[HSEsol] tetragonal SrCuAsF (P4/nmm): lowest ω_opt(Γ) (< 0 if imaginary) = 61.58 1/cm